{"formula": "Ag35Th", "sg": "P-6m2", "xc": "r2SCAN", "D_calc [g cm⁻³]": 10.36, "energy relative to competing phases [meV per atom]": 45, "cohesive energy (E_coh) [eV/atom]": 2.92, "D(EF) [per eV per atom]": 0.33}
{"formula": "wurtzite-derived orthorhombic zinc tin nitride", "sg": "Pna21", "case": "(210) face", "xc": "r2SCAN", "remark": "may be polar", "surface energy per unit area [J m⁻²]": 1.69}